Relaxed structures from a DFT study of Pt on C's site in C (Fd-3m)

They can include metastable forms and reference structures, such as a clean host or a free molecule. Learned potentials proposed many of the starting structures, and made any amorphous part.

A periodic cell (C255Pt), relaxed in DD-r2SCAN (17.3% exact exchange):
256
Lattice="-7.0913 7.0913 7.0913 7.0913 -7.0913 7.0913 7.0913 7.0913 -7.0913" pbc="T T T"
C 6.202 6.203 -6.197
C 7.082 5.321 -5.318
C 5.317 7.091 -5.313
C 6.2 4.432 -4.432
C 9.7 4.468 -4.446
C 4.432 6.205 -4.43
C 7.965 6.214 -4.43
C 4.431 9.749 -4.43
C 8.84 5.335 -3.551
C 3.551 3.546 -3.543
C 5.317 5.318 -3.545
C 3.549 7.096 -3.545
C 7.085 7.096 -3.545
C 2.673 2.662 -2.65
C 6.202 2.658 -2.659
C 4.435 4.432 -2.658
C 7.969 4.434 -2.662
C 2.67 6.215 -2.66
C 6.203 6.205 -2.66
C 4.432 7.98 -2.662
C 3.554 1.774 -1.767
C 7.087 1.771 -1.771
C 5.32 3.543 -1.773
C 8.856 3.543 -1.774
C 3.553 5.321 -1.772
C 7.089 5.316 -1.775
C 5.318 7.091 -1.777
C 3.539 8.865 -1.782
C 10.603 1.76 -1.74
C 1.805 3.552 -1.748
C 2.674 0.888 -0.874
C 6.203 0.885 -0.885
C 9.723 0.882 -0.86
C 4.438 2.659 -0.881
C 7.972 2.657 -0.884
C 2.677 4.438 -0.875
C 6.204 4.426 -0.891
C 9.752 4.425 -0.888
C 0.89 6.213 -0.881
C 4.433 6.203 -0.893
C 7.98 6.201 -0.892
C 2.647 7.98 -0.901
C 6.204 7.976 -0.894
C 4.423 9.753 -0.9
C 2.647 11.529 -0.904
C 0.967 2.655 -0.804
C 0.004 -0.002 0.014
C 3.55 0.003 0
C 7.087 -0.003 0.004
C 10.631 -0.005 0.013
C 1.819 1.776 0.048
C 5.321 1.772 0.004
C 8.85 1.77 0.013
C 3.558 3.547 0.012
C 7.09 3.543 0
C 10.638 3.543 0.008
C 0.023 3.551 0.034
C 1.778 5.321 0.007
C 5.32 5.309 -0.011
C 8.866 5.314 -0.003
C 3.539 7.089 -0.013
C 1.724 8.867 -0.047
C 5.309 8.861 -0.015
C 3.52 10.643 -0.033
C 1.766 12.413 -0.006
C 2.576 9.746 0.805
C 2.653 -0.879 0.882
C 9.746 -0.891 0.894
C 0.897 0.888 0.903
C 4.436 0.885 0.891
C 7.969 0.884 0.894
C 11.522 0.884 0.895
C -0.879 2.661 0.902
C 2.686 2.658 0.915
C 6.205 2.658 0.889
C 9.747 2.657 0.892
C 0.896 4.438 0.905
C 4.438 4.432 0.889
C 7.979 4.427 0.884
C -0.889 6.214 0.899
C 2.658 6.208 0.887
C 6.205 6.185 0.862
C 0.87 7.98 0.876
C 4.413 7.98 0.86
C 0.867 11.529 0.876
C 5.322 7.07 1.743
C 3.435 8.877 1.664
C 1.738 10.643 1.749
C 3.532 -1.76 1.761
C 10.637 -1.775 1.777
C 1.771 0.003 1.779
C 5.318 -0.003 1.775
C 8.859 -0.003 1.776
C 0.004 1.774 1.783
C 3.559 1.773 1.788
C 7.087 1.771 1.777
C 10.635 1.771 1.776
C -1.772 3.546 1.78
C 1.783 3.547 1.787
C 5.321 3.546 1.776
C 8.864 3.543 1.774
C -0.001 5.321 1.782
C 3.546 5.32 1.775
C 7.095 5.312 1.769
C -1.774 7.096 1.778
C 1.758 7.089 1.768
C -0.011 8.865 1.768
C 4.151 9.884 2.38
C 6.316 7.859 2.548
C 2.631 7.98 2.642
C 6.194 -2.67 2.67
C 9.757 -2.658 2.663
C 4.428 -0.888 2.657
C 7.977 -0.89 2.663
C -0.888 0.889 2.663
C 2.663 0.885 2.665
C 6.202 0.884 2.661
C 9.748 0.885 2.661
C 0.89 2.659 2.667
C 4.438 2.658 2.666
C 7.975 2.658 2.659
C -0.887 4.432 2.664
C 2.661 4.432 2.666
C 6.205 4.432 2.658
C -2.659 6.205 2.661
C 0.878 6.203 2.662
C 4.432 6.204 2.66
C -0.891 7.98 2.661
C -2.659 9.749 2.66
C 0.871 9.753 2.652
C 5.317 -1.779 3.546
C 3.546 -0.003 3.547
C 7.089 -0.003 3.545
C -1.774 1.774 3.546
C 1.775 1.772 3.55
C 5.317 1.772 3.546
C 8.86 1.772 3.543
C -0.002 3.543 3.549
C 3.547 3.546 3.55
C 7.088 3.546 3.543
C 10.637 3.543 3.544
C -1.774 5.318 3.546
C 1.76 5.309 3.549
C 5.317 5.319 3.546
C -3.542 7.091 3.546
C -0.006 7.091 3.547
C -1.774 8.865 3.546
C 1.756 8.861 3.538
C -0.007 10.637 3.544
C 3.472 10.664 3.502
C 7.163 -3.518 3.591
C 8.886 -1.756 3.552
C 3.514 7.07 3.551
C 4.441 -2.67 4.423
C 8.026 -2.623 4.447
C 2.658 -0.89 4.429
C 6.207 -0.888 4.435
C 0.887 0.885 4.432
C 4.432 0.884 4.431
C 7.972 0.885 4.427
C -0.888 2.658 4.431
C 2.66 2.658 4.434
C 6.197 2.658 4.426
C 9.745 2.659 4.426
C -2.661 4.432 4.429
C 0.88 4.426 4.433
C 4.429 4.432 4.434
C 7.974 4.432 4.426
C -4.426 6.203 4.431
C -0.889 6.205 4.432
C 2.633 6.185 4.434
C 6.203 6.204 4.432
C -2.657 7.98 4.432
C 0.877 7.976 4.432
C 2.636 9.748 4.423
C 4.319 7.859 4.544
C 6.484 -4.298 4.712
C 3.548 -1.784 5.316
C 7.103 -1.76 5.332
C 1.775 -0.003 5.316
C 5.316 -0.003 5.318
C 8.863 0.003 5.313
C 0 1.771 5.316
C 3.548 1.771 5.316
C 7.075 1.773 5.304
C -1.776 3.546 5.313
C 1.771 3.543 5.318
C 5.314 3.546 5.316
C 8.852 3.547 5.305
C -3.547 5.321 5.31
C -0.004 5.316 5.318
C 3.54 5.312 5.324
C 7.088 5.32 5.317
C -5.306 7.089 5.324
C -1.774 7.096 5.314
C 1.759 7.086 5.324
C 5.312 7.07 5.35
C 7.199 -5.306 5.428
C 5.362 -3.518 5.392
C 6.222 -6.202 6.233
C 4.44 -4.435 6.228
C 4.434 -0.89 6.206
C 2.665 0.884 6.198
C 6.198 0.885 6.201
C 0.887 2.657 6.2
C 4.43 2.658 6.203
C 7.948 2.658 6.177
C -0.891 4.434 6.198
C 2.655 4.427 6.208
C 6.197 4.432 6.203
C -6.206 6.208 6.206
C -2.659 6.214 6.193
C 0.879 6.201 6.209
C 4.43 6.185 6.231
C 6.219 -2.624 6.254
C 5.325 -5.321 7.108
C 5.323 -1.756 7.115
C 0.004 -0.005 7.08
C 3.548 -0.003 7.088
C 7.084 0.003 7.092
C 1.784 1.77 7.079
C 5.314 1.772 7.089
C -0.003 3.543 7.085
C 3.545 3.543 7.093
C 7.077 3.547 7.081
C -1.78 5.335 7.069
C 1.768 5.314 7.095
C 5.314 5.309 7.103
C -2.675 4.468 7.929
C 4.434 -2.658 7.985
C 2.665 -0.891 7.975
C 0.911 0.882 7.952
C 4.432 0.885 7.977
C -0.897 2.656 7.956
C 2.663 2.657 7.976
C 6.197 2.659 7.974
C 0.883 4.425 7.981
C 4.43 4.426 7.984
C -0.891 6.202 7.978
C 0.031 1.76 8.832
C -1.819 3.573 8.792
C 3.548 -1.775 8.866
C 1.784 -0.005 8.86
C 3.548 1.771 8.864
C 1.779 3.543 8.867
C 5.315 3.543 8.866
C -0.004 5.307 8.868
C 0.911 -0.907 9.75
C 2.664 -2.665 9.751
C 2.666 0.884 9.751
C 0.907 2.656 9.76
C 1.783 -1.782 10.634
C 0.03 -0.021 10.632
C 1.787 1.77 10.645
Pt -1.774 1.991 10.637
C 0.912 0.889 11.542

A periodic cell (C255Pt, charge -1, net moment 3 μB), relaxed in DD-r2SCAN (17.3% exact exchange):
256
Lattice="-7.0913 7.0913 7.0913 7.0913 -7.0913 7.0913 7.0913 7.0913 -7.0913" pbc="T T T"
C 6.201 6.202 -6.2
C 7.085 5.322 -5.318
C 5.317 7.091 -5.315
C 6.202 4.431 -4.431
C 4.432 6.205 -4.43
C 3.548 3.546 -3.544
C 7.088 3.546 -3.547
C 5.318 5.318 -3.545
C 3.551 7.097 -3.544
C 2.665 2.662 -2.657
C 4.434 4.431 -2.66
C 7.972 4.434 -2.662
C 2.671 6.218 -2.66
C 6.203 6.205 -2.661
C 4.434 7.98 -2.66
C 3.548 1.774 -1.773
C 7.088 1.771 -1.773
C 5.319 3.539 -1.779
C 8.86 3.544 -1.774
C 1.791 3.555 -1.763
C 3.551 5.322 -1.773
C 7.09 5.314 -1.779
C 1.776 7.097 -1.773
C 5.319 7.091 -1.775
C 3.545 8.865 -1.775
C 10.588 1.747 -1.724
C 2.664 0.89 -0.884
C 6.202 0.887 -0.887
C 4.434 2.658 -0.887
C 7.972 2.656 -0.884
C 2.669 4.437 -0.881
C 6.204 4.419 -0.899
C 0.891 6.215 -0.881
C 4.435 6.202 -0.891
C 2.656 7.981 -0.891
C 9.707 0.884 -0.843
C 0.929 2.661 -0.843
C -0.002 0.002 0.004
C 3.546 0.006 -0.004
C 7.085 0 0.004
C 10.627 -0.01 0.019
C 1.795 1.777 0.023
C 5.318 1.773 0
C 8.841 1.768 0.023
C 3.551 3.545 0.004
C 7.09 3.539 -0.004
C 0.009 3.555 0.019
C 1.777 5.323 0.005
C 5.323 5.296 -0.022
C -0.001 7.097 0.004
C 3.547 7.093 -0.003
C 1.75 8.869 -0.022
C 6.207 6.162 0.844
C 2.616 9.753 0.844
C 2.654 -0.876 0.881
C 6.201 -0.881 0.884
C 9.745 -0.892 0.897
C 0.888 0.89 0.892
C 4.432 0.888 0.887
C 7.964 0.887 0.899
C 11.52 0.884 0.893
C -0.884 2.662 0.893
C 2.671 2.658 0.899
C 6.203 2.657 0.887
C 9.747 2.656 0.892
C 0.891 4.437 0.897
C 4.435 4.427 0.884
C 7.982 4.421 0.881
C -0.888 6.218 0.899
C 2.662 6.208 0.889
C 0.881 7.981 0.884
C 4.433 7.979 0.875
C 0.875 11.528 0.881
C 5.343 7.043 1.725
C 3.497 8.889 1.725
C 3.535 -1.754 1.763
C 7.089 -1.77 1.775
C 10.637 -1.777 1.779
C 1.768 0.006 1.774
C 5.317 0.003 1.773
C 8.86 0 1.779
C 0 1.774 1.776
C 3.551 1.774 1.779
C 7.085 1.771 1.779
C 10.636 1.771 1.776
C -1.772 3.546 1.776
C 1.776 3.545 1.779
C 5.319 3.543 1.773
C 8.868 3.539 1.773
C -0.001 5.322 1.779
C 3.547 5.315 1.775
C 7.101 5.299 1.763
C -1.772 7.097 1.779
C 1.769 7.093 1.775
C -0.003 8.865 1.773
C -1.775 10.631 1.779
C 1.753 10.647 1.763
C 9.755 -2.657 2.663
C 2.616 -2.616 2.657
C 6.203 -2.648 2.661
C 0.873 -0.874 2.66
C 4.429 -0.88 2.657
C 7.98 -0.881 2.663
C -0.889 0.889 2.661
C 2.659 0.888 2.66
C 6.202 0.888 2.662
C 9.75 0.887 2.661
C -2.657 2.657 2.661
C 0.885 2.658 2.661
C 4.434 2.658 2.662
C 7.977 2.657 2.66
C -0.888 4.431 2.661
C 2.656 4.427 2.663
C 6.207 4.426 2.657
C -2.658 6.205 2.66
C 0.881 6.202 2.663
C 4.433 6.194 2.661
C -0.888 7.98 2.662
C 2.648 7.979 2.661
C -2.658 9.748 2.662
C 0.88 9.753 2.657
C 3.497 -3.497 3.521
C 1.75 -1.75 3.541
C 5.318 -1.766 3.546
C -0.007 0.006 3.544
C 3.545 0.003 3.544
C 7.091 0.003 3.547
C -1.773 1.773 3.546
C 1.772 1.773 3.546
C 5.318 1.773 3.546
C 8.864 1.773 3.546
C -3.54 3.539 3.544
C -0.007 3.539 3.547
C 3.545 3.543 3.547
C 7.091 3.543 3.544
C -1.773 5.318 3.546
C 5.318 5.312 3.546
C -3.543 7.091 3.544
C -0.003 7.091 3.547
C -1.773 8.864 3.546
C 1.766 8.864 3.546
C 7.139 -3.497 3.571
C 8.886 -1.75 3.551
C 1.75 5.296 3.551
C 3.497 7.043 3.571
C 4.433 -2.648 4.431
C 8.02 -2.616 4.435
C 2.656 -0.881 4.429
C 6.207 -0.88 4.435
C 0.885 0.887 4.43
C 4.434 0.888 4.43
C 7.977 0.888 4.431
C -0.889 2.657 4.431
C 2.659 2.657 4.431
C 6.202 2.658 4.43
C 9.75 2.658 4.43
C -2.659 4.431 4.43
C 0.873 4.419 4.432
C 4.429 4.426 4.435
C 7.98 4.427 4.429
C -4.427 6.202 4.429
C -0.889 6.205 4.431
C 2.616 6.162 4.435
C 6.203 6.194 4.431
C -2.658 7.98 4.43
C 0.88 7.975 4.435
C -0.888 9.748 4.43
C 2.648 9.749 4.431
C 6.399 -4.237 4.627
C 4.237 7.783 4.627
C 3.547 -1.77 5.317
C 7.101 -1.754 5.328
C 1.776 0 5.313
C 5.319 0.003 5.319
C 0 1.771 5.316
C 3.551 1.771 5.312
C 7.085 1.774 5.312
C -1.775 3.546 5.316
C 1.768 3.539 5.318
C 5.317 3.543 5.319
C 8.86 3.545 5.313
C -3.546 5.322 5.313
C -0.007 5.314 5.318
C 3.535 5.299 5.328
C 7.089 5.315 5.317
C -5.316 7.093 5.317
C -1.775 7.097 5.312
C 1.753 7.081 5.328
C 7.139 -5.293 5.367
C 5.343 -3.497 5.367
C 5.293 7.043 5.367
C 6.203 -6.204 6.216
C 4.433 -4.434 6.216
C 2.662 -2.662 6.202
C 6.207 -2.616 6.248
C 0.891 -0.892 6.194
C 4.435 -0.881 6.208
C -0.884 0.884 6.199
C 2.671 0.887 6.192
C 6.203 0.888 6.205
C -2.662 2.662 6.199
C 0.888 2.656 6.2
C 4.432 2.657 6.205
C 7.964 2.658 6.192
C -4.438 4.437 6.194
C -0.89 4.434 6.2
C 2.654 4.421 6.21
C 6.201 4.427 6.208
C -2.659 6.218 6.192
C 0.875 6.2 6.21
C 4.429 6.162 6.248
C 5.318 -5.319 7.098
C 3.547 -3.548 7.095
C 1.777 -1.778 7.087
C 5.323 -1.75 7.114
C 0.009 -0.01 7.073
C 3.551 0 7.087
C -1.773 1.773 7.085
C 1.795 1.768 7.069
C 5.318 1.773 7.091
C -0.002 3.544 7.088
C 3.546 3.539 7.095
C 7.085 3.545 7.087
C -3.556 3.555 7.073
C -5.324 5.323 7.087
C -1.778 5.341 7.069
C 1.768 5.314 7.096
C 5.313 5.296 7.114
C 0.929 0.884 7.935
C -2.662 4.475 7.935
C 4.435 -2.657 7.983
C 2.669 -0.892 7.973
C 4.434 0.887 7.978
C -0.888 2.658 7.967
C 2.664 2.656 7.975
C 6.202 2.658 7.978
C 0.883 4.429 7.981
C 4.432 4.419 7.991
C 0.048 1.747 8.816
C -1.799 3.594 8.816
C 3.551 -1.777 8.865
C 1.791 -0.01 8.854
C 3.548 1.771 8.864
C 1.776 3.544 8.866
C -0.692 0.691 9.556
C -2.855 2.854 9.556
C 0.929 -0.929 9.748
C 2.665 0.884 9.748
C 2.671 -2.672 9.751
C 0.897 2.658 9.752
C 1.795 -1.796 10.632
C 0.048 -0.048 10.612
Pt -1.773 1.773 10.637
C 1.779 1.773 10.637
C 0.897 0.888 11.522
C 0.883 -0.884 13.293

A periodic cell (C255Pt, charge +1, net moment 1 μB), relaxed in r2SCAN:
256
Lattice="-7.1195 7.1195 7.1195 7.1195 -7.1195 7.1195 7.1195 7.1195 -7.1195" pbc="T T T"
C 6.225 6.229 -6.225
C 7.113 5.344 -5.339
C 5.337 7.119 -5.336
C 6.226 4.45 -4.45
C 4.449 6.229 -4.447
C 3.562 3.56 -3.559
C 7.114 3.561 -3.561
C 5.338 5.339 -3.56
C 3.562 7.123 -3.558
C 2.676 2.672 -2.668
C 9.768 2.672 -2.667
C 4.45 4.449 -2.671
C 8.002 4.452 -2.674
C 2.677 6.238 -2.669
C 6.228 6.229 -2.673
C 4.45 8.01 -2.671
C 2.67 9.788 -2.671
C 3.562 1.78 -1.78
C 7.114 1.778 -1.779
C 1.794 3.568 -1.771
C 5.339 3.553 -1.787
C 8.891 3.561 -1.778
C 3.563 5.342 -1.781
C 7.118 5.335 -1.788
C 1.782 7.124 -1.779
C 5.34 7.118 -1.784
C 3.559 8.9 -1.782
C 10.628 1.773 -1.729
C 2.673 0.893 -0.889
C 6.226 0.89 -0.889
C 0.92 2.68 -0.856
C 4.45 2.668 -0.891
C 8.002 2.666 -0.887
C 6.229 4.434 -0.905
C 2.678 4.455 -0.885
C 0.894 6.24 -0.883
C 4.452 6.226 -0.896
C 2.668 8.012 -0.893
C 9.748 0.885 -0.849
C -0.002 0.001 0.005
C 3.559 0.005 -0.002
C 7.113 0 0.004
C 10.668 -0.007 0.019
C 1.793 1.783 0.015
C 5.338 1.779 0
C 8.879 1.777 0.02
C 0.006 3.571 0.019
C 3.563 3.558 0.002
C 7.118 3.552 -0.004
C 1.783 5.344 0.005
C 5.342 5.313 -0.027
C -0.001 7.126 0.004
C 3.559 7.119 -0.004
C 1.765 8.902 -0.013
C 6.238 6.177 0.837
C 2.663 -0.879 0.885
C 6.225 -0.886 0.89
C 9.782 -0.895 0.901
C 0.89 0.894 0.894
C 4.449 0.892 0.89
C 7.997 0.889 0.902
C 11.565 0.888 0.899
C -0.888 2.674 0.899
C 2.677 2.671 0.898
C 6.228 2.666 0.89
C 9.786 2.666 0.897
C 4.452 4.443 0.886
C 8.016 4.435 0.883
C 0.894 4.456 0.901
C -0.89 6.241 0.902
C 2.672 6.232 0.893
C 0.885 8.013 0.89
C 4.455 8.009 0.874
C 2.636 9.8 0.859
C 0.879 11.576 0.885
C 5.361 7.056 1.716
C 3.517 8.916 1.747
C 3.548 -1.761 1.773
C 7.118 -1.775 1.781
C 10.678 -1.782 1.785
C 1.775 0.006 1.78
C 5.337 0.004 1.78
C 8.895 0 1.786
C -0.001 1.782 1.784
C 3.562 1.781 1.783
C 7.114 1.778 1.785
C 10.678 1.778 1.785
C -1.779 3.561 1.785
C 1.782 3.56 1.785
C 5.34 3.555 1.779
C 8.903 3.552 1.781
C -0.001 5.344 1.786
C 3.559 5.335 1.78
C 7.132 5.313 1.767
C -1.779 7.124 1.785
C 1.774 7.121 1.781
C -0.004 8.901 1.78
C -1.782 10.676 1.783
C 1.761 10.69 1.773
C 6.225 -2.652 2.674
C 9.792 -2.669 2.673
C 2.628 -2.629 2.665
C 0.878 -0.879 2.669
C 4.445 -0.881 2.668
C 8.009 -0.886 2.674
C -0.893 0.892 2.672
C 2.669 0.893 2.67
C 6.227 0.892 2.672
C 9.788 0.89 2.673
C -2.667 2.667 2.673
C 0.889 2.67 2.672
C 4.45 2.669 2.671
C 8.009 2.666 2.671
C 2.668 4.446 2.673
C 6.233 4.44 2.666
C -0.89 4.45 2.673
C -2.667 6.229 2.671
C 0.885 6.229 2.674
C 4.455 6.214 2.669
C -0.892 8.011 2.672
C 2.651 8.014 2.674
C -2.669 9.788 2.671
C 0.88 9.793 2.668
C 3.508 -3.509 3.553
C 7.152 -3.517 3.576
C 1.759 -1.76 3.557
C 5.336 -1.767 3.563
C 8.912 -1.765 3.563
C -0.006 0.005 3.558
C 3.558 0.005 3.558
C 7.119 0.004 3.562
C -1.78 1.779 3.56
C 1.779 1.781 3.559
C 5.34 1.78 3.559
C 8.899 1.779 3.561
C -3.553 3.553 3.56
C -0.004 3.557 3.561
C 3.559 3.557 3.56
C 7.12 3.555 3.559
C -1.78 5.339 3.561
C 1.765 5.326 3.563
C 5.34 5.329 3.559
C -3.556 7.118 3.559
C -0.004 7.119 3.562
C 3.517 7.087 3.576
C -1.781 8.899 3.559
C 1.766 8.902 3.563
C 2.667 -0.883 4.446
C 0.89 0.891 4.446
C 4.452 0.893 4.447
C -0.891 2.668 4.449
C 2.67 2.669 4.448
C 6.228 2.669 4.449
C -2.669 4.449 4.449
C 8.013 4.443 4.447
C -4.444 6.226 4.447
C 6.23 6.214 4.444
C -2.669 8.01 4.449
C -0.893 9.786 4.447
C 4.446 -2.649 4.453
C 8.04 -2.636 4.46
C 6.231 -0.881 4.454
C 8.009 0.892 4.45
C 0.881 4.442 4.451
C 4.447 4.443 4.452
C -0.893 6.229 4.45
C 2.636 6.199 4.46
C 0.88 8.007 4.454
C 6.36 -4.275 4.624
C 4.275 7.879 4.624
C 3.558 -1.772 5.341
C 1.784 0.001 5.332
C 5.341 0.005 5.341
C 0.001 1.779 5.335
C 3.566 1.78 5.333
C 7.116 1.781 5.337
C -1.781 3.56 5.337
C 1.777 3.556 5.338
C 5.339 3.557 5.34
C 8.897 3.558 5.336
C -3.559 5.342 5.336
C -0.005 5.337 5.34
C 3.551 5.325 5.348
C 7.119 5.335 5.34
C -5.336 7.119 5.34
C -1.782 7.123 5.337
C 7.152 -5.323 5.382
C 5.346 -3.509 5.391
C 7.126 -1.761 5.351
C 1.761 7.113 5.351
C 5.323 7.087 5.382
C 6.225 -6.225 6.248
C 2.67 -2.671 6.229
C 0.897 -0.897 6.215
C 4.453 -0.883 6.232
C -0.886 0.886 6.22
C 2.684 0.89 6.215
C 6.229 0.893 6.23
C -2.672 2.672 6.223
C 0.893 2.667 6.223
C 4.451 2.669 6.229
C 8.001 2.671 6.222
C 2.664 4.441 6.235
C 6.226 4.446 6.231
C -4.455 4.455 6.221
C -0.893 4.451 6.226
C -2.671 6.238 6.222
C 0.879 6.224 6.236
C 4.446 -4.447 6.251
C 6.234 -2.629 6.271
C 4.439 6.199 6.263
C 5.336 -5.337 7.133
C 3.558 -3.558 7.128
C 1.784 -1.785 7.115
C 5.342 -1.76 7.14
C 0.013 -0.013 7.093
C 3.567 0.001 7.115
C -1.779 1.779 7.11
C 1.806 1.776 7.093
C 5.34 1.781 7.12
C -3.569 3.568 7.105
C 0 3.56 7.115
C 3.561 3.556 7.122
C 7.114 3.56 7.117
C -5.345 5.344 7.116
C 1.775 5.336 7.124
C 5.336 5.326 7.134
C -1.783 5.354 7.106
C 4.453 -2.667 8.016
C 2.684 -0.897 8.002
C 0.942 0.881 7.957
C 4.453 0.891 8.009
C -0.89 2.664 7.994
C 2.676 2.667 8.006
C 6.227 2.67 8.01
C 0.886 4.447 8.013
C 4.448 4.442 8.018
C -2.681 4.483 7.979
C 0.063 1.758 8.836
C 3.567 -1.785 8.901
C 1.806 -0.013 8.886
C 3.564 1.779 8.898
C -1.797 3.602 8.867
C 1.784 3.56 8.899
C -0.645 0.645 9.544
C -2.845 2.844 9.659
C 2.684 -2.685 9.79
C 0.942 -0.943 9.781
C 2.679 0.886 9.785
C 0.905 2.664 9.789
Pt -1.721 1.72 10.62
C 1.806 -1.807 10.676
C 0.063 -0.064 10.657
C 1.789 1.779 10.678
C 0.905 0.889 11.564
C 0.886 -0.887 13.347
